Simulation summary

crystal, case, theory, remark, result
bridged organosilica glass (SiCOH) with 25% CH₂ and 75% O bridges (simulated as Si₃₂C₁₆O₄₈H₃₂), "one triplet O2 molecule, at the bottleneck of one cell, ring of 7 Si, 1 C and 6 O atoms, centered 2.02 Å from the nearest atom of the unperturbed glass, shortest contact O–H 2.19 Å", PBE0-D3(BJ) on r2SCAN+rVV10 geometries, not checked against measurements; the glass is a bond-switching model; the search can miss sites where the gas takes an electron or reacts, "barrier to permeation (highest point of the easiest path through the glass, relative to the free gas) 0.94 eV; barrier to diffusion (highest point of the easiest path through the glass, relative to the lowest site) 1.16 eV"
H₂* → 2 H* on EtCp/Ru(10-15) at 2.4 EtCp nm⁻², in-plane cell area 1.69 nm², rev-vdW-DF2, this method missed its lab check on clean surfaces' barriers, reverse activation barrier from the separately adsorbed products 0.81 eV; energy of the transition state relative to the gas-phase reactant -0.23 eV
"tricarbonyl(1,3-cyclohexadiene)ruthenium adsorbed on hydroxylated monoclinic HfO2(-111), with 2.3 terminal OH and 2.3 bridging OH per nm²", "molecular adsorbate, areal density 0.76 nm⁻²", r2SCAN+rVV10, -, shortest bond from adsorbate O to surface Hf 2.54 Å; largest change in Ru-C bond length on adsorption -0.021 Å; largest change in C-O bond length on adsorption 0.013 Å
gas-phase ion-pair formation e⁻ + Mo(allyl)(CO)2 → Mo(CO)2⁺ + allyl⁻ + e⁻, -, ωB97M-V//ωB97X-D3(BJ), not checked against measurements; far from the other functionals; a ground state's spin is unsure, thermochemical threshold energy at 0 K 9.13 eV
amorphous In-Zn oxide (In:Zn = 1:1), "O atom (neighbours In at 2.07 Å (which has 4 O), Zn at 2.10 Å (5 O), In at 2.12 Å (5 O), In at 2.16 Å (5 O); 2.83 Å from the defect) with the most spin in its sphere at an O vacancy (charge +1; the missing O was bonded to 3 In; nearest metals In at 2.2 Å, In at 2.2 Å, In at 2.4 Å, Zn at 3.2 Å and Zn at 3.4 Å)", LAK on r2SCAN geometries, not checked against measurements; a learned potential made the glass; it may ionize in a larger cell; this form is never the stable one in HSE06, isotropic ¹⁷O hyperfine coupling -88.0 MHz; principal ¹⁷O hyperfine value (smallest in size) -73.0 MHz; principal ¹⁷O hyperfine value (middle in size) -73.0 MHz; principal ¹⁷O hyperfine value (largest in size) -119 MHz
amorphous In-Zn oxide (In:Zn = 1:5), "H atom (of a hydroxyl; nearest O at 0.977 and 1.93 Å; its O has Zn at 1.99 Å (which has 4 O), Zn at 2.00 Å (4 O), Zn at 2.08 Å (4 O)) at interstitial H (charge +1; as a hydroxyl; nearest metals Zn at 2.5 Å, Zn at 2.5 Å, Zn at 2.5 Å, Zn at 2.6 Å and Zn at 2.7 Å)", LAK on r2SCAN geometries, "such values missed their lab check, which had only other elements; a learned potential made the glass", quadrupole coupling C_Q of ²H 0.256 MHz; field-gradient asymmetry η 0.03
Mo(110) with a (2×1) overlayer of 0.5 ML O in threefold hollow sites, "reaction BuSH → SBu* + H* (by S-H scission, with the H going to the surface's O; BuSH = butanethiol), A = 1.12 nm² per cell", RPBE//r2SCAN+rVV10, not checked against measurements, reaction energy (from the separated reactants to the adsorbed products) -0.22 eV
tetragonal HfO₂ in P42/nmc with non-compensating O vacancies at 6.25% of the O sites, "Hf₃₂O₆₀ periodic cell, no epitaxial constraint, relaxed lattice", r2SCAN, "not checked against measurements; the tetragonal cell is distorted, and is tetragonal only on average", shortest edge of the pseudocubic cell 5.058 Å; middle edge of the pseudocubic cell 5.058 Å; longest edge of the pseudocubic cell 5.175 Å